Calculations on the reaction O-H* + O-Ta(NMe2)4* → (O)2Ta(NMe2)3* + HNMe2 (later ligand exchange; following O-H* + Ta(NMe2)5 → O-Ta(NMe2)4* + HNMe2; the grafted Ta is bonded to one O of the surface) on hydroxylated α-Al<sub>2</sub>O<sub>3</sub>(0001) with 15.3 bridging OH per nm² (computational cell spanning 1.37 nm^2) with r2SCAN+rVV10 yield a product bond length r(Ta–O) for the newly formed bond of 2.31 Å.